DFT results

| Formula | Case | Method | Remark | ZPVE [eV] |
|---|---|---|---|---|
| gaseous ZrCl3(hmds)⁺ | doublet, cation of: (bis(trimethylsilyl)amido)trichlorozirconium | ωB97X-D3(BJ) | - | 6.365 |
| gaseous AsH(OiPr)2⁺ | doublet, cation of: diisopropoxyarsine | ωB97X-D3(BJ) | - | 5.611 |
| gaseous Mn(SiH3)(CO)5⁻ | doublet, anion of: pentacarbonyl(silyl)manganese | ωB97X-D3(BJ) | - | 1.818 |
| gaseous TaCl4(NiPr2) | name: tetrachloro(diisopropylamido)tantalum | ωB97X-D3(BJ) | - | 5.503 |
| gaseous Mn(OH)(Me-amd) | name: (N,N'-dimethylacetamidinato)(hydroxo)manganese | ωB97X-D3(BJ) | - | 3.922 |
| gaseous CoCp(CO)(thf)⁺ | doublet, cation of: carbonyl(cyclopentadienyl)(tetrahydrofuran)cobalt | ωB97X-D3(BJ) | - | 5.833 |
| gaseous Cr(CO)4(NMe3) | name: tetracarbonyl(trimethylamine)chromium | ωB97X-D3(BJ) | - | 4.306 |
| gaseous Cu(nacnac)(NCMe)⁻ | doublet, anion of: (acetonitrile)(N,N'-dimethyl-2,4-pentanediiminato)copper | ωB97X-D3(BJ) | the ion is at best metastable | 6.472 |
| gaseous PCl2(NiPr2)⁻ | doublet, anion of: dichloro(diisopropylamino)phosphine | ωB97X-D3(BJ) | - | 5.393 |
| gaseous VCl3(OtBu)⁺ | singlet, cation of: (tert-butoxo)trichlorovanadium | ωB97X-D3(BJ) | - | 3.570 |
| gaseous Pt(CO)2(py) | name: dicarbonyl(pyridine)platinum | ωB97X-D3(BJ) | - | 2.911 |
| gaseous Se(tBu)2⁺ | doublet, cation of: bis(tert-butyl)selenium | ωB97X-D3(BJ) | - | 6.678 |